First-principles data

G₀W₀@r2SCAN gives RbLaS2 in R-3m, rhombohedral (gap: G0W0) a computed G0W0 direct quasiparticle gap of 4.36 eV. r2SCAN gives NbTl on amorphous Al2O3 (remark: a learned potential made the glass; this method failed a lab check: effective work function on HfO₂) an effective workfunction Φ_eff of 4.29 eV.